Simulation summary

* gas-phase dissociation AlH(vinyl) → Al(vinyl) + H: B2GP-PLYP-D3(BJ)//ωB97X-D3(BJ) (remark: not checked against measurements) bond dissociation energy (BDE) at 0 K 1.94 eV
* splitting of a free BH₃(NH₃) molecule into neutral BH₂(NH₃) and H fragments: ωB97M-V//ωB97X-D3(BJ) (remark: not checked against measurements) bond dissociation energy (BDE) at 0 K 4.37 eV
* the gas-phase dissociation SiH2Br → SiHBr + H: B2GP-PLYP-D3(BJ)//ωB97X-D3(BJ) (remark: not checked against measurements) bond dissociation energy (BDE) at 0 K 2.50 eV
* splitting of a free CF₃COOH molecule into neutral CF₂C(O)OH and F fragments, parent molecule: trifluoroacetic acid: CCSD(T)//ωB97X-D3(BJ) (remark: not checked against measurements) bond dissociation energy (BDE) at 0 K 5.11 eV
* the gas-phase dissociation SbH2F → SbHF + H: PBE0-D3(BJ)//ωB97X-D3(BJ) (remark: not checked against measurements) bond dissociation energy (BDE) at 0 K 2.65 eV
* the gas-phase dissociation ZrClI → ZrI + Cl: r²SCAN-D4//ωB97X-D3(BJ) (remark: not checked against measurements; a ground state's spin is unsure) bond dissociation energy (BDE) at 0 K 5.25 eV
* gas-phase dissociation Mo(O)MeCl → MoMeCl + O: PBE0-D3(BJ)//ωB97X-D3(BJ) (remark: not checked against measurements) bond dissociation energy (BDE) at 0 K 6.43 eV
* gas-phase dissociation AlCl(NMe2) → Al(NMe2) + Cl: CCSD(T)//ωB97X-D3(BJ) (remark: not checked against measurements) bond dissociation energy (BDE) at 0 K 3.29 eV